First-principles data

Calculations on Li3TaNb2Co3Al3 (space group Imm2) with DFT (PBEsol) yield an energy of formation of -0.35 eV per atom.

Calculations on tetragonal NbAu2Ag (space group No. 123) with PET-OMat-S (machine-learned potential) yield an energy of formation of -0.11 eV per atom.

Calculations on orthorhombic Sr3Zn6Ga3Pb2Ge (space group No. 42) with DFT (PBEsol) yield an energy of formation of -0.32 eV per atom.

With SevenNet-l3i5 (machine-learned potential), we obtain for monoclinic Ba3Pd2PtMn3Ga3 (space group No. 8) an energy of formation of -0.43 eV per atom.

With r²SCAN+SOC, we obtain for tetragonal BaAg2Bi2 (space group No. 129) (remark: doubtful: it includes the strain energy of another functional's geometry) an energy of formation of -0.46 eV per atom.

Calculations on orthorhombic Hf2TiN (space group No. 71) with DFT (r2SCAN) yield an energy of formation of -1.03 eV per atom.

With DFT (PBEsol), we obtain for monoclinic Mg6TeSe5 (space group No. 12) an energy of formation of -1.17 eV per atom.

With rev-vdW-DF2, we obtain for a sheet of Ga2SeS (space group R3m) (1 layer) an energy of formation of -0.59 eV per atom.